First-principles data

Bi2Se3O10 (C2/c, no. 15), Cd_{Bi}, 1 out of 4 | PBEsol+U | net spin magnetisation per cell 1 μB | maximum local spin moment 0.205 μB
ordered GaP0.5As0.5 (010) surface (P2_1/m, no. 11), 13.7 Å thick layer | hybrid DFT (HSE06) | theoretical band gap 1.12 eV; vs experimental value: bulk GaP0.5As0.5 (alloy, F-43m): band gap = 2.05 eV
Pd6ZnSi (I4/mmm), (100) surface, 10.1 Å film | DFT (r2SCAN) (remark: doubtful) | density of states within about 0.2 eV of the Fermi energy 0.519 states/eV per atom
Zr3ZnN (Cmcm, no. 63), V_{Zr}[0] (15-fold site), 30-atom host supercell | BEEF-vdW | density of states within about 0.4 eV of the Fermi energy 0.688 states/eV per atom
K4Ta3BiO12 (Im-3m, no. 229), Ne_{i}[0], 40-atom host supercell, chemical potentials taken from the elemental phases | DFT-PBEsol | defect formation enthalpy ΔHf 2.98 eV
rock salt gallium phosphide (001) surface (Fm-3m, no. 225), 5.1 Å thick layer | DFT (r2SCAN) | density of states within about 0.2 eV of the Fermi energy 0.555 states/eV per atom
SnPtS4 (P-3m1), neutral Sn interstitial, 36-atom cell | rev-vdW-DF2 | net spin magnetisation per cell 0.002 μB | maximum local spin moment 0.000 μB
Ga5AlPAs5 (Cm), Te substituting for As (site 4 of 5), 1 in 20 | r2SCAN+SOC | theoretical largest energy gap near the Fermi level 1.146 eV | theoretical E_LUMO − E_HOMO 0.000 eV
RhPd6Ni (P4/mmm, no. 123), Co_{Rh}, 1 out of 4 | DFT-PBEsol | energy of substitution -0.17 eV
HfSeTe (Cm, no. 8) | r2SCAN+D3(BJ) | lattice parameter a 14.66 Å | cell parameter along the b axis 3.862 Å | cell length c 9.528 Å | crystal density 7.497 g/cm3 | nearest-neighbor distance averaged over all atoms 2.727 Å | conventional unit-cell parameter β 108.4 degrees
InAl3P4 (P-4m2), neutral In-on-Al antisite (site 1 of 4), 32-atom cell, from the pure elements | DFT (r2SCAN) | defect formation enthalpy ΔHf 0.82 eV
ordered Ge0.125Si0.875 (R-3m, no. 166), N_{Ge}, in-plane biaxial strain of +0.8%, (0001) orientation (pseudocubic {111}), 1-in-4 substitution | revTPSS (remark: doubtful: it includes the strain energy of another functional's geometry) | energy of substitution 1.68 eV
Ba2N2At (C2/c, no. 15) | PET-MAD-S 1.6 (machine-learned potential) | E_form -1.18 eV/atom
SrAl12 (C2/m, no. 12), Ga_{Al} (site 3 of 3), 1 out of 24 | DFT (r2SCAN) | lattice parameter a 10.77 Å | cell parameter along the b axis 9.362 Å | cell length c 5.372 Å | average distance from the dopant site to its 10 nearest neighbors 2.876 Å | change in average atomic volume 0.029 %
Hf3Cr2N5 (I4/mmm, no. 139) | DFT-PBEsol | density of states within about 0.2 eV of the Fermi energy 0.376 states/eV per atom | spin polarization around the Fermi energy 5.44 % | shear modulus (VRH average) 156.3 GPa | Young's modulus (Voigt–Reuss–Hill average) 388.0 GPa | elastic constant C11 460.9 GPa | elastic constant C12 159.5 GPa
Ba2UMnS2O4 (I4/mmm, no. 139) | r2SCANh | maximum local spin moment 4.475 μB
Ta5W2VC8 (Cm) | hybrid DFT (HSE06) | density of states within about 0.4 eV of the Fermi energy 0.263 states/eV per atom
Sc3Si2 (P4/mbm), neutral Sc vacancy (4-fold site), 30-atom cell | DFT (r2SCAN) | density of states within about 0.4 eV of the Fermi energy 0.799 states/eV per atom
MoMn2Ga (110) surface (P4/mmm, no. 123), 8.4 Å thick layer | DFT (r2SCAN) (remark: doubtful) | surface energy σ 1.66 J/m²
CrNi4 (001) surface (I4/m, no. 87), 3.4 Å thick layer | DFT (r2SCAN) | WF 4.53 eV
NiTa2O6 (nickel tantalate) (P4_2/mnm, no. 136), P_{Ni}, 1 out of 4 | hybrid DFT (HSE06) (remark: doubtful: it includes the strain energy of another functional's geometry) | energy of substitution 3.24 eV
MnFe2Ni3 (100) surface (C2/m, no. 12), 14.9 Å thick layer | DFT-PBEsol (remark: doubtful) | magnetic moment 1.00 Bohr magnetons per atom
LaNiCu2 (P-1, no. 2) | GAM | density of states within about 0.2 eV of the Fermi energy 0.619 states/eV per atom
ordered Ge2Sb2S2.5Te2.5 (Cm, no. 8) | rVV10 | E_form -0.18 eV/atom
TaRuRhGa (100) surface (I-4m2, no. 119), 8.2 Å thick layer | hybrid DFT (HSE06) (remark: doubtful: it includes the strain energy of another functional's geometry) | surface energy σ 2.69 J/m²
Zn3S2Se (P6_3mc, no. 186), Zn_{i}[0], 48-atom host supercell | hybrid DFT (HSE06) | theoretical largest energy gap near the Fermi level 0.941 eV | theoretical E_LUMO − E_HOMO 0.750 eV
Ba3NiO4 (R-3c, no. 167), Se_{Ni}, 1 out of 4 | rMS-RPBEl | theoretical largest energy gap near the Fermi level 1.206 eV | theoretical E_LUMO − E_HOMO 1.206 eV
GeSbSe (C2/m, no. 12) | r2SCAN+D3(BJ) | V/N 28.3 Å³/atom
Cd4Hg2Se5Te (P3m1, no. 156), Ga_{Hg} (site 2 of 2), 1 out of 6 | r2SCAN+D3(BJ) (remark: doubtful: it includes the strain energy of another functional's geometry) | energy of substitution -0.39 eV
Si3CGe2 (C222_1, no. 20), V_{Ge}[0] (site 2 of 2), 24-atom host supercell, chemical potentials taken from the elemental phases | DFT (LDA) (remark: doubtful: it includes the strain energy of another functional's geometry) | defect formation enthalpy ΔHf 2.28 eV
Ti3VC2N2 (P4/mmm, no. 123) | SG4 | density of states within about 0.4 eV of the Fermi energy 0.438 states/eV per atom
Pd3Cu (P6_3/mmc, no. 194) | DFT (r2SCAN) | V/N 14.2 Å³/atom